{"compound": "Ge(SiH3)3–OH + H2O (aqueous Ge–O cleavage, SiGe cluster model)", "system": "direct mechanism in pure water, no adduct, 3 extra explicit H2O", "method": "PBE0-D3(BJ)/SMD//B3LYP-D4", "remark": "this method missed its lab check", "ΔG‡ at 25 °C (maximum rise in G from the reactants or any prior minimum) [kJ mol⁻¹]": 107.8, "log10 k (Eyring, per bond, k in s⁻¹, 25 °C, pure water)": -6.1}